DFT results

r²SCAN+D3(BJ) predicts that ZrSe3 (space group P21/m) (+1% biaxial strain in the (001) plane) has a longest Zr–neighbour distance in the first coordination sphere of 2.906 angstrom and an ε⊥ (normal to the (001) plane) of -0.553 %.

r²SCAN gives orthorhombic HfZr6In (space group Amm2) (uniaxial [001] strain of -1.6%) a longest Zr–neighbour distance in the first coordination sphere of 3.258 angstrom and an average transverse strain of 0.517 %.

r²SCAN gives monoclinic ZrTa2Mo2C5 (space group C2/m) ((100)-plane biaxial strain: +3%) a longest Zr–neighbour distance in the first coordination sphere of 2.346 angstrom and an ε⊥ (normal to the (100) plane) of -1.649 %.

r²SCAN gives orthorhombic HfZr2Pt4Ge4 (space group Immm) a longest Zr–neighbour distance in the first coordination sphere of 3.264 angstrom.

r²SCAN predicts that orthorhombic ZrIr2Si (space group Cmcm) ((010)-plane biaxial strain: -0.75%) has a longest Zr–neighbour distance in the first coordination sphere of 3.267 angstrom and an ε⊥ (normal to the (010) plane) of 0.677 %.

r²SCAN gives monoclinic ZrTi4Ir (space group C2/m) ((001)-plane biaxial strain: +0.75%) a longest Zr–neighbour distance in the first coordination sphere of 3.237 angstrom and an ε⊥ (normal to the (001) plane) of -0.641 %.

r²SCAN predicts that orthorhombic Zr3Ga4 (space group Immm) ((001)-plane biaxial strain: +0.5%) has a longest Zr–neighbour distance in the first coordination sphere of 3.243 angstrom and an ε⊥ (normal to the (001) plane) of -0.218 %.

r²SCAN+D3(BJ) gives Hf2ZrSnS8 (space group P1) a longest Zr–neighbour distance in the first coordination sphere of 2.629 angstrom.

GGA-PBEsol predicts that ZrMnPt2 (space group Pmmm) (remark: not the ground state) has a longest Zr–neighbour distance in the first coordination sphere of 2.806 angstrom.

r²SCAN+rVV10 gives triclinic ZrSnPt2Se8 (space group P1) ((001)-plane biaxial strain: -1%) a longest Zr–neighbour distance in the first coordination sphere of 2.813 angstrom and an ε⊥ (normal to the (001) plane) of 0.486 %.